Simulation summary

Compound, Symmetry, System, Theory, Remark, Result
RhBiSe, "P2_13, cubic", at 1.5 GPa, SevenNet-l3i5 (machine-learned potential), -, atomic volume 21.4 Å^3/atom
C2N2O6S2, "C2/c, monoclinic", -, r²SCAN+D3(BJ)-ATM, doubtful, CBM effective mass 4.54 mₑ